r2SCAN meta-GGA gives B2NbTi (Amm2, orthorhombic) a G of 199 GPa and a modulus of elasticity in tension of 469 GPa.